Calculated properties

Within DFT-LDA, Ti$_3$ZnIn$_2$ (P4/mmm) is found to have a volume of 16.7 Å³ per atom.
Y2SnTe4 (Cm) was studied in DFT (PBEsol), where its volume equals 33.4 Å³ per atom.
Sc$_3$Se$_2$S (Immm) was studied in DFT (r2SCAN), where its volume equals 19.6 Å³ per atom.
Within hybrid DFT (HSE06), Ba6Tc2N6O (R-3) is found to have a volume of 22.3 Å³ per atom.
Nb$_4$GaC$_2$ (R-3m) was studied in HSEsol, where its volume equals 13.9 Å³ per atom.
Within MACE-MPA-0 (machine-learned potential), Au2Ag2Ga (P4/mbm) (-2% uniaxial strain along [110]) is found to have a volume of 19.2 Å³ per atom.
Pt$_2$Ge$_3$ (P6$_3$/mmc) was studied in DFT (r2SCAN), where its volume equals 17.8 Å³ per atom.
Within DFT (r2SCAN), TiTaNbN3 (P3m1) is found to have a volume of 10.3 Å³ per atom.
Within r²SCAN+rVV10, CS$_2$ (P4$_2$/mnm) (+2.25% biaxial strain in the (001) plane) is found to have a volume of 26.6 Å³ per atom.
Within DFT (PBEsol), Ag2ZnCl4 (C2) is found to have a volume of 24.7 Å³ per atom.
Ca$_2$Cu$_3$AlPb$_4$ (P-4m2) was studied in PET-OMat-S (machine-learned potential), where its volume equals 24.2 Å³ per atom.
Within DFT (r2SCAN), Mg$_2$LaAs$_2$ (P-3m1) (+4.5% biaxial strain in the (0001) plane) is found to have a volume of 25.3 Å³ per atom.